(2×1)-reconstructed Si(100) surface with one Si–OH and one Si–H per dimer, all Si–OH on the same side of the row, Mo atom (bonded to 2 O and 2 Cl, and to O of the surface) of intact adsorbed MoO2Cl2, adsorbate coverage of 0.85 per nm² by r2SCAN+rVV10 (remark: at best metastable, as a reacted form is lower) → bond distance R(Mo–O) 1.69 Å, length of the shortest molybdenum–chlorine bond 2.27 Å, longest Mo–Cl bond length 2.32 Å, molybdenum–oxygen bond distance to the surface 2.26 Å, Δz above the uppermost heavy atom of the adsorbate-free surface 1.1 Å
the gas-phase reaction Ru(MeCp)(dmpd) + NH3 → Ru(MeCp)(NH2) + Hdmpd, dmpd: 2,4-dimethylpentadienyl by CCSD(T)//PBE0-D3(BJ) (remark: not checked against measurements) → reaction enthalpy at 298 K 227.7 kJ mol⁻¹
La + Au system (two neutral atoms in free space), zero of energy at infinitely separated atoms, lowest electronic state obtained by scalar-relativistic ωB97M-V (remark: not checked against measurements) → pair potential V(r) at r = 0.4 Å 9278.3 eV, pair potential V(r) at r = 0.45 Å 6492.0 eV, pair potential V(r) at r = 0.5 Å 4695.7 eV, pair potential V(r) at r = 0.6 Å 2596.3 eV, pair potential V(r) at r = 0.7 Å 1491.6 eV, pair potential V(r) at r = 0.8 Å 900.2 eV
the aqueous cleavage of the Si-N bond of Si(OH)3-NHSi(OH)3 (a cluster model of silicon nitride) by water, 3 further explicit waters, in pure water, associative path by ωB97M-V/SMD//B3LYP-D4 (remark: this method missed its lab check) → complexation free energy at 25 °C (reactant complex minus separated reactants) 5.4 kJ mol⁻¹, G_rel of the 1st TS (forming Si–O bond, 25 °C, zero at separated reactants) 64.4 kJ mol⁻¹, free energy of intermediate 1 (adduct) at 25 °C with respect to the separated reactants 61.2 kJ mol⁻¹, relative Gibbs energy of TS2 (2 H transfers, 25 °C, separated reactants = 0) 74.2 kJ mol⁻¹, Gibbs energy ΔG of the 2nd intermediate (addition complex) relative to the infinitely separated reactants at 25 °C 18.7 kJ mol⁻¹, G(TS3, Si-N breaking) − ΣG(isolated reactants) at 25 °C 21.2 kJ mol⁻¹
α-tellurium dioxide [P41212, tetragonal], point defect Hf_Te by DD-RSH-CAM (remark: this charge state isn't settled) → r_min(Hf–O), charge state q = +3 2.06 Å, off-center distance of the Hf dopant, charge state +3 0.94 Å, r_min(Hf–O), charge state q = 0 1.91 Å, off-center distance of the Hf dopant, charge state 0 0.01 Å, r_min(Hf–O), charge state q = -2 1.98 Å, off-center distance of the Hf dopant, charge state -2 0.20 Å
gaseous SiF2(SH), name: difluoro(sulfanyl)silicon by ωB97X-D3(BJ) → distance between the central Si atom and a coordinating F atom 1.596 Å, d(Si–S) 2.124 Å, angle subtended at Si by two F atoms 107 degrees, smallest fluorine–silicon–sulfur angle 105 degrees, θ_max(F–Si–S) 112 degrees
adsorbate-free Ir (111) facet, surface Ir atom (bonded to 9 Ir, and to Cl of the adsorbate; 0.1 Å above the adsorbate-free surface's top heavy atom; one of 3 alike) beside intact adsorbed SiCl4, adsorbate coverage of 0.98 per nm² by RPBE ΔSCF on r2SCAN+rVV10 geometries (remark: its lab check passed, but had no case like this; at best metastable, as a reacted form is lower) → binding energy Eb of the iridium 4f7/2 level with respect to the Fermi energy after calibration to one experimental line 60.61 eV, iridium 4f7/2 core-electron binding energy shift (ΔCEBE) from the same level in the substrate -0.20 eV
Zr(NEtMe)4 adsorbed on bare NiSi(010), in the setting Pnma, whose b is the shortest axis, coverage 0.44 per nm², intact by r2SCAN+rVV10 (remark: partly dissociated, with a bond stretched by over 18%; the thin slab distorts; the surface is metastable, as it has a lower form) → Q_Bader(adsorbate), net -0.37 e, ΔΦ_ads -1.12 eV